Calculated properties

crystal & system & functional & remark & hole trapping cross-section at room temperature, direct multiphonon mechanism, trap charge -1 before capture [cm²] \\
\hline
4H-carborundum & Al–vacancy complex (Al_Si–Vac_C), on a hexagonal C lattice site and a quasi-cubic Si lattice site, total spin moment 1 μB in the 0 charge state and 0 μB in the -1 charge state & r2SCAN + one-dimensional multiphonon theory with HSE06 coupling & the spin is unsure; from an extrapolated curve; other routes probably dominate; such values missed their lab check badly, and real capture can be far faster & 7.4e-22 \\